LiBiO4H2 (100) (P21/c, monoclinic) by r²SCAN+D4 (remark: may be polar) => surface energy σ 1.37 J m⁻²